CrO3 [Ama2], Cl substituting for O (site 2 of 3), 1 in 24 by DFT (r2SCAN) -> net spin magnetisation per cell 1 Bohr magnetons, maximum site-projected spin moment 1.047 Bohr magnetons